Computed values

Formula, Method, Volume per atom [Å^3/atom]
wurtzite BeSe, DFT-PBE, 17